Computed values

O hopping along Si⁰-Si³⁺-O at a Si(001)/SiO2 interface, model B (entry 5: Si-Si 2.34 Å, Si-O-Si 137°) by PET-MAD (a learned potential) → energy change in the hop 4.84 eV, migration barrier 5.62 eV
Si³⁺–O–Si⁴⁺ pathway for Si migration in model D of the Si(110)–SiO₂ interface (across 7, θ(Si–O–Si) = 127°) by PET-MAD (a learned potential) → energy change in the hop -0.00427 eV, migration barrier 0.465 eV